Crystal	Space group	System	expt.	Functional	Remark	Electron affinity [eV]
InP	-	(110) film, about 8 Å thick, with N for the outermost P	-	GGA-PBEsol	-	4.7
Al4P3As	Cm	(010) surface, 7.9 Å film	-	HSE06@PBE	-	4.0
InAl2N3	P3m1	(11-20) surface, 6.5 Å film	-	r²SCAN	-	3.9
ordered MoSe1.25S0.75	Cm	sheet, 1 layer	-	DFT-LDA	doubtful	4.2
ordered Ga0.5Al0.5P0.5Sb0.5	P3m1	(11-20)-oriented surface, 12.3 Å film	-	GGA-PBEsol	-	4.1
ordered In0.5Ga0.5P	P3m1	(11-20)-oriented surface, 8.1 Å film	-	GGA-PBE	-	3.8
ordered PtSe0.75S0.25Te	-	sheet	-	GGA-PBEsol	doubtful	4.8
ZnTe	-	(110)-oriented surface, 10.6 Å film	ZnTe (zincblende, F-43m): electron affinity = 3.53 eV (300 K)	HSE	-	3.1
TiO2(B)	C2/m	(001) surface, 12.5 Å film	TiO2 (rutile, P42/mnm): electron affinity = 3.9 eV (approximate)	r²SCAN+rVV10	-	4.3
SnSiO4	Cmmm	(010) surface, 6.5 Å film	-	DFT-LDA	-	6.6
Hf3SeS5	-	sheet	-	HSE	-	4.9
Ga2NAs	R3m	(11-20)-oriented surface, 3.6 Å film	-	GGA-PBEsol	-	4.0
B1 BaS	-	(001)-oriented surface, 19.3 Å film	BaS (cubic, Fm-3m): electron affinity = 0.84 eV (800 K)	PBE+D3(BJ)	-	2.2
InScYN3	I4mm	(110)-oriented surface, 4.7 Å film	-	GGA-PBE	-	3.1
TiGeO4	Cmmm	(010)-oriented surface, 6.4 Å film	-	PW91	-	6.1
Al2O3	R3m	(11-20)-oriented surface, 7.5 Å film	Al2O3 (phase not stated): electron affinity = 1.92 eV	GGA-PBEsol	-	3.5
ordered In0.25Ga0.25Al0.5Sb	Cm	(010)-oriented surface, 6.6 Å film	-	PBE+D3	-	4.6
Bi2MnTe4	R-3m	sheet, 2 layers	-	rSCAN	-	4.0
ordered AlP0.5As0.5	P3m1	(11-20)-oriented surface, 5.9 Å film	-	DFT-LDA	-	4.7
Si	-	(001)-oriented surface, 9.5 Å film, hydrogen-capped	-	GGA-PBE	-	3.7
Al5GaN6	P31m	(10-10)-oriented surface, 14.1 Å film	-	GGA-PBE	-	3.0
CsKSnCl6	F-43m	(110) surface, 14.9 Å film	-	WC	-	4.7
ordered Hg0.5Zn0.5S	P3m1	(11-20)-oriented surface, 7.9 Å film	-	GGA-PBEsol	-	4.4
YLaO3	-	(010) film, about 8 Å thick (on the ordered crystal's own axes)	-	WC	-	0.7